First-principles data

r2SCAN+rVV10 predicts that the reaction SiMe2(nBu)(NMe2) → C8H20NSi* + H* (by C-H scission; SiMe2(nBu)(NMe2) = butyl(dimethylamino)dimethylsilane) on bare Mo(110) surface (supercell area of 1.12 nm²) (remark: not checked against measurements) has a reaction energy (from the separated reactants to the adsorbed products, with the surface annealed) of -2.62 eV. RPBE//rev-vdW-DF2 gives cyclo[CH(O)CH2CHCHCHCH]* + * → cyclo[CCHCH2CH(O)CHCH]* + H* over Ru(10-15) (remark: not checked against measurements) a reaction energy (each species adsorbed separately) of 0.34 eV.